Compound & Symmetry & Method & Result & experiment \\
\hline
trigonal Hg3SeTe2 & No. 156 & MACE-MPA-0 (machine-learned potential) & elastic constant C44 12.22 GPa; Poisson's ratio (Hill average) 0.334; longitudinal speed of sound in a polycrystal 2.766 km/s; transverse speed of sound in a polycrystal 1.382 km/s; elastic Debye temperature 141.0 K & - \\
simple cubic elemental bismuth & - & LDA & elastic constant C44 8.14 GPa; Poisson's ratio (Hill average) 0.322 & Bi (R-3m): Poisson's ratio = 0.33 (293 K, isotropic solid) \\
tetragonal NbVC2 & No. 123 & PET-OMAD-S (machine-learned potential) & elastic constant C44 121.3 GPa; Poisson's ratio (Hill average) 0.264; longitudinal speed of sound in a polycrystal 8.353 km/s; transverse speed of sound in a polycrystal 4.727 km/s; elastic Debye temperature 726.2 K & - \\
rhombohedral Co7Mo4Ti2 & No. 160 & MACE-MPA-0 (machine-learned potential) & elastic constant C44 68.65 GPa; Poisson's ratio (Hill average) 0.327; longitudinal speed of sound in a polycrystal 5.857 km/s; transverse speed of sound in a polycrystal 2.968 km/s; elastic Debye temperature 424.1 K & - \\